At the DFT (r2SCAN) level, the niobium oxide NbO [Pm-3m, No. 221] shows an electronic DOS in a window of about ±0.2 eV centered on the Fermi energy of 0.333 states/eV per atom.
At the DFT (r2SCAN) level, the zirconium tantalum carbide ZrTaC2 [P4/mmm, No. 123] shows an electronic DOS in a window of about ±0.2 eV centered on the Fermi energy of 0.263 states/eV per atom and a Fermi velocity averaged over the Fermi surface of 8.092 10⁵ m/s.
At the DFT (LDA) level, the (100) surface of HfZrC [Pmn21] (10.0 Å film) shows an electronic DOS in a window of about ±0.2 eV centered on the Fermi energy of 0.708 states/eV per atom.
At the DFT (PBE) level, the (001) surface of MnP-type MoAs [Pnma] (9.7 Å film) shows an electronic DOS in a window of about ±0.2 eV centered on the Fermi energy of 0.768 states/eV per atom.
At the DFT (r2SCAN) level, the tungsten molybdenum silicide W2MoSi6 [Fmmm, No. 69] (remark: doubtful) shows an electronic DOS in a window of about ±0.2 eV centered on the Fermi energy of 0.069 states/eV per atom.
At the DFT (LDA) level, the (11-20) surface of AgAl [R-3m] (7.4 Å film) shows an electronic DOS in a window of about ±0.2 eV centered on the Fermi energy of 0.309 states/eV per atom.
According to DFT (PBE), hcp Pb(0001) [P6_3/mmc, No. 194] (11.7 Å slab) has an electronic DOS in a window of about ±0.2 eV centered on the Fermi energy of 0.548 states/eV per atom.
At the DFT (PBE) level, the (101) surface of zirconium silicide Zr2Si [I4/mcm, No. 140] (4.1 Å slab) shows an electronic DOS in a window of about ±0.2 eV centered on the Fermi energy of 1.056 states/eV per atom.
According to DFT (PBE), the (001) surface of Ni3Al4 intermetallic [C2/m, No. 12] (4.6 Å slab) has an electronic DOS in a window of about ±0.2 eV centered on the Fermi energy of 0.643 states/eV per atom.
At the DFT (r2SCAN) level, Ni3Fe intermetallic [Pmmn, No. 59] shows an electronic DOS in a window of about ±0.2 eV centered on the Fermi energy of 0.696 states/eV per atom, a DOS spin polarization near EF of -62.29 % and a maximum local spin moment of 3.048 μB. In experiments on Ni3Fe (Pm-3m), the ordered moment is 3 μB (for Fe, ordered alloy, approximate value, neutron scattering).
At the DFT (PBEsol) level, the (100) surface of WMo [Cmmm] (4.7 Å film) shows an electronic DOS in a window of about ±0.2 eV centered on the Fermi energy of 1.980 states/eV per atom.
According to DFT (PBE), the (10-11) surface of PtNi2 [P-3m1] (10.7 Å film) has an electronic DOS in a window of about ±0.2 eV centered on the Fermi energy of 1.578 states/eV per atom, a DOS spin polarization near EF of -71.31 % and a maximum local spin moment of 0.822 μB.
At the r2SCAN+rVV10 level, HfNbSe4 [P2/m] shows an electronic DOS in a window of about ±0.2 eV centered on the Fermi energy of 0.387 states/eV per atom.
At the DFT (PBEsol) level, the (001) surface of Ni2Cu3 intermetallic [Immm, No. 71] (6.3 Å slab) shows an electronic DOS in a window of about ±0.2 eV centered on the Fermi energy of 1.241 states/eV per atom and a maximum local spin moment of 0.408 μB.
According to DFT (LDA), ZrTiSi2 [Pmc21] has an electronic DOS in a window of about ±0.2 eV centered on the Fermi energy of 0.298 states/eV per atom.
According to revPBE, the (010) surface of Nb2WVO8 [Cmm2] (6.8 Å film) (remark: not the ground state) has an electronic DOS in a window of about ±0.2 eV centered on the Fermi energy of 0.426 states/eV per atom, a DOS spin polarization near EF of -33.14 % and a maximum local spin moment of 1.799 μB.
According to DFT (LDA), a thin (110)-oriented layer of ScAu2In intermetallic (~7 Å thick) (remark: doubtful) has an electronic DOS in a window of about ±0.2 eV centered on the Fermi energy of 0.652 states/eV per atom.
At the PW91 level, the (110) surface of tungsten molybdenum silicide WMoSi4 [P4/mmm, No. 123] (9.0 Å slab) shows an electronic DOS in a window of about ±0.2 eV centered on the Fermi energy of 0.424 states/eV per atom.
According to DFT (LDA), theta-TaN(11-20) (10.2 Å slab) has an electronic DOS in a window of about ±0.2 eV centered on the Fermi energy of 0.435 states/eV per atom.
At the DFT (PBE) level, the tantalum tin selenide TaSnSe4 [P2/m, No. 10] shows an electronic DOS in a window of about ±0.2 eV centered on the Fermi energy of 0.423 states/eV per atom.
According to DFT (PBE), L11 PtCo(11-20) (4.1 Å slab) has an electronic DOS in a window of about ±0.2 eV centered on the Fermi energy of 1.517 states/eV per atom, a DOS spin polarization near EF of -76.22 % and a maximum local spin moment of 2.075 μB.
At the DFT (PBE) level, PtSeTe [P3m1, No. 156] shows an electronic DOS in a window of about ±0.2 eV centered on the Fermi energy of 0.323 states/eV per atom.
At the DFT (LDA) level, the (0001) surface of LuAl3 intermetallic [P6_3/mmc, No. 194] (6.9 Å slab) (remark: doubtful) shows an electronic DOS in a window of about ±0.2 eV centered on the Fermi energy of 0.475 states/eV per atom.
According to DFT (PBE), the magnesium manganese boride Mg2MnB6 [C2/m, No. 12] has an electronic DOS in a window of about ±0.2 eV centered on the Fermi energy of 0.293 states/eV per atom, a DOS spin polarization near EF of 0.49 % and a maximum local spin moment of 2.693 μB.